Computed values

Calculations on Al4AsSb3 (R3m) with DFT (PBEsol) yield a m_e* of 0.10 mₑ.

Calculations on Pb2TeSeO6 (Pm) with PBE0@PBE yield a theoretical smallest direct gap of 4.308 eV.

Calculations on TlBiW2O6 (Pmm2) with DFT (PBEsol) yield an average volume per atom of 13 Å³ per atom.

Calculations on CoNiCuAl3 (Cmcm) with WC yield a density of states within about 0.4 eV of the Fermi energy of 0.487 states/eV per atom.

With DFT (PBEsol), we obtain for CdZnGa4O8 (F-43m) (+2% uniaxial strain along [001]) a crystallographic density D_x of 6.312 g cm⁻³, a mean distance to the closest neighbouring atom of 2.002 Å, a min. Ga–1NN distance of 1.980 Å, a longest center-to-vertex distance in the Ga coordination polyhedron of 2.056 Å and a mean transverse normal strain of -0.785 %.

With PET-OMat-S (machine-learned potential), we obtain for MnLi2Sn (Fm-3m) a bulk modulus K of 40 GPa.

With SCAN, we obtain for Sn2Ge7Si (R3m) a theoretical band gap of 0.0 eV.

With PET-OMat-S+D3(BJ) (machine-learned potential), we obtain for In2SeS (P-6m2) ((0001) in-plane biaxial strain of +0.75%) an average volume per atom of 28 Å³ per atom.